CaMnAl2O6 (calcium manganese aluminum oxide) (#14) / r²SCAN+U / density ρ: 4.16 g/cm³ / energy above the lowest-energy combination of other phases: 16 meV atom⁻¹
Rb2NiSe3 (rubidium nickel selenide) (#12) / r²SCAN / density ρ: 3.83 g/cm³ / energy above the lowest-energy combination of other phases: 83 meV atom⁻¹ / energy of cohesion: 3.10 eV atom⁻¹
K-In compound KIn3 (#119) / r²SCAN / density ρ: 4.63 g/cm³ / energy above the lowest-energy combination of other phases: 50 meV atom⁻¹ / energy of cohesion: 2.22 eV atom⁻¹
Cs2KCoH6 (cesium potassium cobalt hydride) (#225) / r²SCAN / density ρ: 3.79 g/cm³ / energy of cohesion: 2.37 eV atom⁻¹